First-principles data

MoS (P63/mmc) / LDA / density of states within about 0.2 eV of the Fermi level: 0.925 states/eV per atom / mean Fermi velocity: 4.406 10⁵ m/s
orthorhombic CoAgGe2 (Pmn21), at 1.5 GPa / LDA / density of states within about 0.2 eV of the Fermi level: 0.391 states/eV per atom
rhombohedral VWN2 (R-3m), at 10 GPa / LDA (remark: doubtful) / density of states within about 0.2 eV of the Fermi level: 0.753 states/eV per atom / mean Fermi velocity: 3.732 10⁵ m/s
rhombohedral SnSiGe2 (R3m), -0.8% biaxial strain in the (0001) plane / LDA / density of states within about 0.2 eV of the Fermi level: 0.075 states/eV per atom / energy relative to the unstrained cell: 1.653 meV/atom / mean in-plane stress, positive in tension: -1.227 GPa
tetragonal Fe2CoPd (P4/mmm) / PBE / density of states within about 0.2 eV of the Fermi level: 0.722 states/eV per atom / mean Fermi velocity: 3.333 10⁵ m/s / spin polarisation near the Fermi level: -60.46 % / largest spin moment on one atom: 2.866 μB
monoclinic Fe5Pt2Ni3 (P2/m), at 12 GPa / r2SCAN / density of states within about 0.2 eV of the Fermi level: 0.542 states/eV per atom / spin polarisation near the Fermi level: -48.30 % / largest spin moment on one atom: 2.923 μB
monoclinic Pt2RuCoSi4 (Pm), at 12 GPa / PBE / density of states within about 0.2 eV of the Fermi level: 0.230 states/eV per atom
orthorhombic TiVO4 (Cmmm) / PBEsol / density of states within about 0.2 eV of the Fermi level: 0.464 states/eV per atom / spin polarisation near the Fermi level: 97.33 % / largest spin moment on one atom: 0.917 μB
rhombohedral Hf4WSi5 (R-3m) / r2SCAN+SOC (remark: doubtful) / density of states within about 0.2 eV of the Fermi level: 0.225 states/eV per atom
orthorhombic TiWCoAl (Pmmm) / r2SCAN / density of states within about 0.2 eV of the Fermi level: 1.016 states/eV per atom / mean Fermi velocity: 3.192 10⁵ m/s
orthorhombic ZrAl2Pb (Pmm2) / PBE / density of states within about 0.2 eV of the Fermi level: 0.459 states/eV per atom
tetragonal AuGaTe2 (P4/nmm) / PBE+D3(BJ) (remark: doubtful) / density of states within about 0.2 eV of the Fermi level: 0.373 states/eV per atom
cubic In4As3N (P-43m), on the lattice of In4P3N / LDA (remark: doubtful) / density of states within about 0.2 eV of the Fermi level: 0.087 states/eV per atom
triclinic KHg (P-1) / PBEsol / density of states within about 0.2 eV of the Fermi level: 0.456 states/eV per atom
trigonal InGaAl2Se6 (P-3m1) / PBE+D3(BJ) / density of states within about 0.2 eV of the Fermi level: 0.363 states/eV per atom
tetragonal GaSb (P4/mmm) / LDA (VWN) / density of states within about 0.2 eV of the Fermi level: 0.470 states/eV per atom / mean Fermi velocity: 9.871 10⁵ m/s